We ran r2SCAN meta-GGA on Fe5GeB2 [I4/mcm, no. 140] and found that its per-atom electron population of the occupied Fe(3d) states is 6.8, its occupied Fe 3d band centre relative to EF is -3.07 eV, its per-atom electron population of the occupied Ge(4s) states is 1.4, its occupied Ge 4s band centre relative to EF is -10.34 eV, its per-atom electron population of the occupied Ge(4p) states is 3.3 and its occupied Ge 4p band centre relative to EF is -4.67 eV.

We ran r2SCAN meta-GGA on La6CoPdPt2 [R3, no. 146] and found that its per-atom electron population of the occupied Pd(4d) states is 9.2, its occupied Pd 4d band centre relative to EF is -3.45 eV, its per-atom electron population of the occupied Pt(5d) states is 8.9 and its occupied Pt 5d band centre relative to EF is -3.88 eV.

When CaTi2IrO8 [Cmmm, no. 65] is calculated with r2SCAN meta-GGA, the per-atom electron population of the occupied Ti(3d) states is 1.9, the VBM-referenced center of mass of the occupied Ti 3d partial DOS is -3.93 eV, the per-atom electron population of the occupied Ir(5d) states is 6.1, the VBM-referenced center of mass of the occupied Ir 5d partial DOS is -5.24 eV, the per-atom electron population of the occupied O(2p) states is 4.9 and the VBM-referenced center of mass of the occupied O 2p partial DOS is -3.36 eV.

When Hf2Ta4Ga3C3 [C2/c, no. 15] is calculated with r2SCAN meta-GGA, the per-atom electron population of the occupied Hf(5d) states is 3.0, the occupied Hf 5d band centre relative to EF is -3.36 eV, the per-atom electron population of the occupied Ta(5d) states is 3.9, the occupied Ta 5d band centre relative to EF is -3.55 eV, the per-atom electron population of the occupied Ga(4s) states is 1.1 and the occupied Ga 4s band centre relative to EF is -6.74 eV.

When Li6O(AsO4)Br [F-43m, no. 216] is calculated with r2SCAN meta-GGA, the per-atom electron population of the occupied As(4s) states is 0.5, the VBM-referenced center of mass of the occupied As 4s partial DOS is -8.35 eV, the per-atom electron population of the occupied As(4p) states is 1.2, the VBM-referenced center of mass of the occupied As 4p partial DOS is -4.93 eV, the per-atom electron population of the occupied O(2p) states is 5.2 and the VBM-referenced center of mass of the occupied O 2p partial DOS is -2.19 eV.

When BaCm2Si2S8 [Cc, no. 9] is calculated with r2SCAN meta-GGA, the per-atom electron population of the occupied Ba(5p) states is 6.0, the VBM-referenced center of mass of the occupied Ba 5p partial DOS is -11.90 eV, the number of electrons in occupied 6d states per curium atom is 1.7, the number of electrons in occupied 5f states per curium atom is 7.1, the ε_5f − E_VBM (Cm, occupied states) is -2.54 eV and the per-atom electron population of the occupied Si(3p) states is 2.2.

We ran r2SCAN meta-GGA on VCu4ZnAl2 [P4/mmm, no. 123] and found that its per-atom electron population of the occupied Al(3p) states is 3.0 and its occupied Al 3p band centre relative to EF is -3.84 eV.

When V3Rh4Zn [Pmma, no. 51] is calculated with r2SCAN meta-GGA, the per-atom electron population of the occupied V(3d) states is 3.8, the occupied V 3d band centre relative to EF is -2.20 eV, the per-atom electron population of the occupied Rh(4d) states is 8.3, the occupied Rh 4d band centre relative to EF is -3.19 eV, the per-atom electron population of the occupied Zn(3d) states is 9.9 and the occupied Zn 3d band centre relative to EF is -7.43 eV.

When Sr3In2Si2 [Immm, no. 71] is calculated with r2SCAN meta-GGA, the per-atom electron population of the occupied In(5s) states is 1.2, the occupied In 5s band centre relative to EF is -6.16 eV, the per-atom electron population of the occupied In(5p) states is 2.6, the occupied In 5p band centre relative to EF is -2.58 eV, the per-atom electron population of the occupied Si(3p) states is 3.7 and the occupied Si 3p band centre relative to EF is -1.91 eV.

When NaTlGeF6 [P312] is calculated with r2SCAN meta-GGA, the per-atom electron population of the occupied Tl(6s) states is 1.9, the VBM-referenced center of mass of the occupied Tl 6s partial DOS is -1.22 eV, the per-atom electron population of the occupied Tl(6p) states is 0.3, the VBM-referenced center of mass of the occupied Tl 6p partial DOS is -3.07 eV, the per-atom electron population of the occupied Ge(4s) states is 0.5 and the VBM-referenced center of mass of the occupied Ge 4s partial DOS is -7.53 eV.

We ran r2SCAN meta-GGA on BaMg4Ag [Pmma, no. 51] and found that its per-atom electron population of the occupied Ba(5p) states is 6.0, its occupied Ba 5p band centre relative to EF is -14.04 eV, its per-atom electron population of the occupied Ag(4d) states is 9.9 and its occupied Ag 4d band centre relative to EF is -5.41 eV.

We ran r2SCAN+U on Ba5V5O14 [C2/m] and found that its per-atom electron population of the occupied Ba(5p) states is 5.9, its VBM-referenced center of mass of the occupied Ba 5p partial DOS is -13.13 eV, its per-atom electron population of the occupied V(3d) states is 3.1, its VBM-referenced center of mass of the occupied V 3d partial DOS is -3.95 eV, its per-atom electron population of the occupied O(2p) states is 5.0 and its VBM-referenced center of mass of the occupied O 2p partial DOS is -4.82 eV.

When Au2Zn2Al [Pmmn, no. 59] is calculated with r2SCAN meta-GGA, the per-atom electron population of the occupied Au(5d) states is 9.7, the occupied Au 5d band centre relative to EF is -5.48 eV, the per-atom electron population of the occupied Zn(3d) states is 10, the occupied Zn 3d band centre relative to EF is -7.55 eV, the per-atom electron population of the occupied Al(3p) states is 2.8 and the occupied Al 3p band centre relative to EF is -3.96 eV.

We ran r2SCAN meta-GGA on ScZnSn [P6_3/mmc, no. 194] and found that its per-atom electron population of the occupied Sn(5p) states is 3.6 and its occupied Sn 5p band centre relative to EF is -3.37 eV.

When SrGa [Cmcm, no. 63] is calculated with r2SCAN meta-GGA, the per-atom electron population of the occupied Ga(4s) states is 1.4, the occupied Ga 4s band centre relative to EF is -5.75 eV, the per-atom electron population of the occupied Ga(4p) states is 2.8 and the occupied Ga 4p band centre relative to EF is -1.38 eV.

We ran r2SCAN meta-GGA on Mg3AgZn8 [P3m1, no. 156] and found that its per-atom electron population of the occupied Ag(4d) states is 9.9, its occupied Ag 4d band centre relative to EF is -5.21 eV, its per-atom electron population of the occupied Zn(3d) states is 10 and its occupied Zn 3d band centre relative to EF is -7.97 eV.

When NpO2(IO3)2 [P21/c] is calculated with r2SCAN+rVV10, the per-atom electron population of the occupied O(2p) states is 4.7 and the VBM-referenced center of mass of the occupied O 2p partial DOS is -3.00 eV.

We ran r2SCAN+rVV10 on Ca2LaIr [Cmcm] and found that its per-atom electron population of the occupied La(5d) states is 2.5, its occupied La 5d band centre relative to EF is -1.88 eV, its per-atom electron population of the occupied La(4f) states is 0.2, its occupied La 4f band centre relative to EF is -2.19 eV, its per-atom electron population of the occupied Ir(5d) states is 8.4 and its occupied Ir 5d band centre relative to EF is -2.47 eV.

We ran r2SCAN meta-GGA on Y3MgRh2 [Ibam, no. 72] and found that its per-atom electron population of the occupied Y(4d) states is 2.0, its occupied Y 4d band centre relative to EF is -2.06 eV, its per-atom electron population of the occupied Rh(4d) states is 8.6 and its occupied Rh 4d band centre relative to EF is -2.58 eV.

We ran r2SCAN+rVV10 on CsNaSe3 [Cmc21] and found that its per-atom electron population of the occupied Cs(5p) states is 6.0, its VBM-referenced center of mass of the occupied Cs 5p partial DOS is -8.20 eV, its per-atom electron population of the occupied Se(4p) states is 4.5 and its VBM-referenced center of mass of the occupied Se 4p partial DOS is -2.21 eV.

When cesium hexahydroperoxostannate [P-3, no. 147] is calculated with r2SCAN+rVV10, the per-atom electron population of the occupied Cs(5p) states is 6.0, the VBM-referenced center of mass of the occupied Cs 5p partial DOS is -6.30 eV, the per-atom electron population of the occupied Sn(5s) states is 0.7, the VBM-referenced center of mass of the occupied Sn 5s partial DOS is -6.78 eV, the per-atom electron population of the occupied Sn(5p) states is 0.9 and the VBM-referenced center of mass of the occupied Sn 5p partial DOS is -5.06 eV.

When ScTiS [P4/nmm, no. 129] is calculated with r2SCAN meta-GGA, the per-atom electron population of the occupied Sc(3d) states is 1.9, the occupied Sc 3d band centre relative to EF is -2.83 eV, the per-atom electron population of the occupied Ti(3d) states is 2.9, the occupied Ti 3d band centre relative to EF is -1.09 eV, the per-atom electron population of the occupied S(3p) states is 4.8 and the occupied S 3p band centre relative to EF is -5.03 eV.

When FeCo6Ga3 [P2_1/m, no. 11] is calculated with r2SCAN meta-GGA, the per-atom electron population of the occupied Ga(4p) states is 2.6 and the occupied Ga 4p band centre relative to EF is -4.42 eV.

We ran r2SCAN+rVV10 on C8H20N6S2 [Cc] and found that its per-atom electron population of the occupied C(2p) states is 2.7, its VBM-referenced center of mass of the occupied C 2p partial DOS is -5.82 eV, its per-atom electron population of the occupied H(1s) states is 0.6, its VBM-referenced center of mass of the occupied H 1s partial DOS is -6.70 eV, its per-atom electron population of the occupied N(2p) states is 3.9 and its VBM-referenced center of mass of the occupied N 2p partial DOS is -5.73 eV.